Simulation summary

Task: estimate the r²SCAN result for YPt4Sn12 (Im-3, cubic).
Answer: formation enthalpy -0.38 eV/atom